crystal & space group & method & remark & energy difference ΔE with respect to the Imma ordered configuration [meV atom⁻¹] \\
\hline
ordered CsRbTe$_{0.5}$Se$_{0.5}$ & P2$_1$/m, monoclinic & DFT-HSE06 & doubtful: it includes the strain energy of another functional's geometry & 1.146 \\
intermetallic Cu$_3$ZnAl$_2$ & Immm, orthorhombic & SCAN+rVV10 & doubtful: it includes the strain energy of another functional's geometry & -2.041 \\
ordered PbSe$_{0.5}$Te$_{0.5}$ & Fd$\bar{3}$m, cubic & GFN1-xTB (tight binding) & - & -28.08 \\